DFT results

1. Rb2MnP2S6 [P21/c]: r2SCAN+rVV10 electron density of states mass 4.8 m_e, effective density of conduction states at 300 K 2.6e+20 per cm³, distance to the next conduction band of its spin 0.00 eV, hole mass 18 m_e, hole density of states mass 13 m_e, effective density of valence states at 300 K 1.1e+21 per cm³
2. GeIrSe [P2₁, #4]: r2SCAN elastic constant (C44) 84.9 GPa, elastic constant (C55) 81.6 GPa, elastic constant (C66) 99.8 GPa, elastic constant (C15) 15.5 GPa, elastic constant (C25) -18.4 GPa, elastic constant (C35) -18.6 GPa
3. Pd₈SnAs₂ [C2/m, #12]: r2SCAN electrons per atom (filled shells, As 4s) 1.6, band centre from the Fermi level (filled shells, As 4s) -12.43 eV, electrons per atom (filled shells, As 4p) 3.4, band centre from the Fermi level (filled shells, As 4p) -5.09 eV
4. CsBe2TiF8 [P-1]: r2SCAN+U site moments (Ti) 0.73 μB
5. Cu12GaAl3 [P4/mmm]: r2SCAN interband ε2 (0.5 eV) 30, interband ε2 (0.75 eV) 6.4, interband ε2 (1 eV) 2.6, interband ε2 (1.25 eV) 1.6, interband ε2 (1.5 eV) 1.3, interband ε2 (2 eV) 3.8
6. NbV₂MoTe₈ [Pmm2, #25]: r2SCAN+rVV10 electrons per atom (filled shells, Nb 4d) 4.3, band centre from the Fermi level (filled shells, Nb 4d) -2.19 eV, electrons per atom (filled shells, V 3d) 3.9, band centre from the Fermi level (filled shells, V 3d) -1.80 eV, electrons per atom (filled shells, Mo 4d) 5.4, band centre from the Fermi level (filled shells, Mo 4d) -2.17 eV
7. Mg4MnN4 [P-1]: r2SCAN net moment 0.0 μB per atom
8. Au [R-3m, #166]: r2SCAN unscreened plasma energy of free electrons 9.14 eV, lowest plasmon 22.54 eV, interband onset 2.05 eV, plasmonic quality −ε1/ε2 at 633 nm 7.2, sunlight absorbed by an opaque piece 20 %, daylight through a 10 nm film 59 % [measured: Au (Fm-3m): plasma energy = 8.6 eV (Drude model)]
9. VW2Ir3 [Pmmm]: r2SCAN nearest neighbours (Ir–Ir) 2.69 Å, nearest neighbours (V–W) 2.71 Å, nearest neighbours (W–Ir) 2.73 Å
10. HgCdS₂ [Pmn2₁, #31]: r2SCAN+rVV10 mean Bader charge (Hg) 0.60 e, mean Bader charge (Cd) 0.94 e, mean Bader charge (S) -0.77 e
11. Tl₂CoGeO₆ [R3, #146]: r2SCAN+U shifted to the HSE06 gap refractive index at 589 nm (across c) 2.63, refractive index at 589 nm (along c) 2.45
12. TaNbWMn [F-43m, #216]: r2SCAN electrons per atom (filled shells, Ta 5d) 4.0, band centre from the Fermi level (filled shells, Ta 5d) -2.30 eV, electrons per atom (filled shells, Nb 4d) 4.3, band centre from the Fermi level (filled shells, Nb 4d) -2.37 eV, electrons per atom (filled shells, W 5d) 5.1, band centre from the Fermi level (filled shells, W 5d) -2.13 eV